Simulation summary

the reaction Ru(acac)2(CO)* → Ru(acac)(CO)* + acac* on Ru(10-15), acac: acetylacetonate; optB88-vdW//rev-vdW-DF2 (remark: this method puts whole depositions too far uphill); ΔE of reaction with adsorbates at infinite separation -0.80 eV
bare Mo(110) surface, reaction MoO2Cl2 → MoO2Cl* + Cl* at a full inhibitor layer of 1,3-dimethylimidazol-2-ylidene (bound by IMe → C5H7N2* + ½ H2; 2.6 per nm²), 1.54 nm² cell; rev-vdW-DF2//r²SCAN+rVV10 (remark: not checked against measurements; the inhibitors move aside, over an unknown barrier); reaction energy from the separated reactants to the adsorbed products -3.13 eV